Calculated properties

When an In atom (bonded to 5 O; to 4 O without the defect; 2.72 Å from the defect) at interstitial H (charge -1; as a hydroxyl; nearest metals Zn at 2.4 Å, In at 2.7 Å, Ga at 3.0 Å, Zn at 3.4 Å and Zn at 4.0 Å) in InGaZnO<sub>4</sub> in a low-density amorphous state at 4.75 g/cm³ is calculated with r2SCAN (remark: such values missed their lab check, which had only other elements; a learned potential made the glass; metals trap two of the electrons, and in HSE06 such forms are almost never as stable as charge +1; includes a lasting rearrangement of the glass), the ¹¹⁵In quadrupolar coupling constant C_Q is -158 MHz and the asymmetry η<sub>Q</sub> of the quadrupole coupling tensor is 0.86.